Computed values

compound, symmetry, method, result
Ca₂Pd₆As₃, #189, r2SCAN meta-GGA, states at the Fermi level 0.24 per eV per atom
K₃AmF₈, #139, r2SCAN meta-GGA, "electrons per atom (filled shells, F 2p) 5.5; band centre from the valence band top (filled shells, F 2p) -1.94 eV"
La3Ag9Ga2, Immm, r2SCAN meta-GGA, "electrons per atom (filled shells, La 5d) 2.2; band centre from the Fermi level (filled shells, La 5d) -2.25 eV; electrons per atom (filled shells, La 4f) 0.2; band centre from the Fermi level (filled shells, La 4f) -1.84 eV; electrons per atom (filled shells, Ag 4d) 9.8; band centre from the Fermi level (filled shells, Ag 4d) -5.08 eV"
Ni₄CuAl, #2, r2SCAN meta-GGA, field gradient Vzz (Cu) 1.79 ×10²¹ V/m²; field gradient's asymmetry (Cu) 0.53; quadrupole coupling size (Cu) 9.52 MHz; highest NQR line (Cu) 4.98 MHz; field gradient Vzz (Al) -0.76 ×10²¹ V/m²; field gradient's asymmetry (Al) 0.34